{"compound": "amorphous SiO2 with 4.1 OH per nm²", "system": "reaction O-H* + HfCp(NMe2)3 → O-Hf(C5H5)(NMe2)2* + HNMe2 (HfCp(NMe2)3 = (cyclopentadienyl)tris(dimethylamido)hafnium) at a full inhibitor layer of (dimethylamino)trimethylsilane (bound by SiMe3(NMe2) + H* → SiC3H9* + C2H7N; 2.8 per nm²), less one molecule per cell,, 1.45 nm² cell, gas at 10 Pa", "method": "transition-state theory on ωB97M-V//r²SCAN+rVV10", "remark": "not checked against measurements; one patch of a glass that a learned potential made; the slab has a lower form; with estimated vibrations", "Arrhenius activation energy of the reaction from the adsorbed state at 250 °C [eV]": 0.16, "log10 of the forward rate constant from the adsorbed state (s⁻¹) at 250 °C": 10.0, "log10(k_rev/s⁻¹) at 250 °C": 8.5, "lg of the reactive collision probability at the surface at 250 °C": -2.0}